Computed values

r2SCAN meta-GGA run on Sr3Ge4Se [I4/mcm], neutral Se vacancy finished: vacancy-induced Δμ_tot = 0.00 Bohr magnetons
r²SCAN+rVV10 run on ordered RbInTe1.5Se0.5(313) surface [Fmm2, #42] finished: surface energy = 0.36 J m-2
r²SCAN+U run on Sr2CrGeO6 [Fm-3m, #225] finished: maximum local magnetic moment = 1.68 Bohr magnetons, saturation magnetic polarisation Js = 0.00 T, FM stabilisation energy against the most favourable competing order = -11.2 meV per magnetic atom
r2SCAN meta-GGA run on ZnGeWO6 [P312], (0001) surface finished: ionisation energy = 7.62 eV
r²SCAN+rVV10 run on Ga5AlSb5As [P3m1, #156] finished: volumetric mass density = 5.33 g cm⁻³, decomposition energy (negative if stable) = 26 meV/atom, cohesive energy (E_coh) = 3.23 eV per atom
RPBE run on B2 NiGa [Pm-3m], (110) surface, slab: large finished: ΔE_H (RPBE) = 0.02 eV, DFT-RPBE CH3 adsorption energy = 1.24 eV, RPBE-calculated ΔE_ads(H) − ΔE_ads(CH3) = -1.22 eV
r²SCAN+rVV10 run on BeV2Si21O48 [C2] finished: enthalpy of formation = -2.98 eV per atom
r²SCAN+U run on Ni5OF8 [P-1, #2] finished: volumetric mass density = 4.94 g cm⁻³, decomposition energy (negative if stable) = 61 meV/atom
r²SCAN+rVV10 run on In7GeCAs7S32 [P1, #1] finished: bulk modulus B0 = 25 GPa
r²SCAN+rVV10 run on Mg3TeSe2 [Cc, #9] finished: volumetric mass density = 3.51 g cm⁻³, decomposition energy (negative if stable) = 27 meV/atom, cohesive energy (E_coh) = 3.52 eV per atom
r²SCAN+rVV10 run on KMgTeCl [P21/c, #14] finished: calculated bandgap energy = 3.48 eV
r²SCAN+rVV10 run on SiBAsO6 [P21, #4] finished: volumetric mass density = 3.24 g cm⁻³, decomposition energy (negative if stable) = 25 meV/atom, cohesive energy (E_coh) = 5.67 eV per atom
an optimally tuned hybrid (PBE-based) run on AgAlO2 [P63/mmc] finished: tuned amount of Fock exchange in the short range = 32.5 %, ⟨r²⟩ − ⟨r⟩² of the Wannier function used for tuning = 0.94 Å²
r2SCAN meta-GGA run on Ba4Th3O10 [Pbca, #61] finished: mean specific surface energy of the Wulff polyhedron = 0.73 J m-2, Wulff area fraction of the main facet family = 41 %, particle flatness (Wulff model) = 1.3, elongation of the Wulff polyhedron = 1.02, particle sphericity from the Wulff construction = 0.85, ΔEf (5 nm particle) = -3.401 eV per atom
HSE06 hybrid DFT run on Si39C41 [I-4m2, #119] finished: calculated smallest direct band-gap energy Eg,dir = 1.17 eV
G0W0 from r²SCAN run on CaGaAlSi [P-3m1, #164], start: r²SCAN finished: Z(EF) from r2SCAN-based G0W0 = 0.71, band narrowing at EF from r2SCAN to G0W0 = -11 %, G0W0 occupied bandwidth (r2SCAN starting point) = 10.85 eV